Computed values

- monoclinic hafnium dioxide in P2<sub>1</sub>/c, Mg incorporated on the Hf sublattice adjacent to W incorporated on the Hf sublattice, charge +1, spin 1/2, about C1 symmetry, nucleus: Hf with 7 O at 2.04 to 2.24 Å, 2.24 Å from the atom with the most spin: HSE06 (remark: this charge is never the stable one; the isotropic part lacks core polarization) isotropic hyperfine coupling constant of ¹⁷⁷Hf -14.6 MHz, ¹⁷⁷Hf anisotropic hyperfine parameter b (A∥ = a + 2b) -0.68 MHz
- hafnium zirconate in Pc, Al incorporated on the Hf sublattice adjacent to W incorporated on the Hf sublattice, polar orthorhombic phase, Hf and Zr in alternate (001) planes, charge -2, spin 3/2, about C1 symmetry, nucleus: Hf with 7 O at 2.03 to 2.27 Å, 3.41 Å from the atom with the most spin: PBEsol on HSE06 geometries (remark: hardly checked against measurements for such a metal; the isotropic part lacks core polarization) isotropic hyperfine coupling constant of ¹⁷⁷Hf 6.50 MHz, ¹⁷⁷Hf anisotropic hyperfine parameter b (A∥ = a + 2b) 0.22 MHz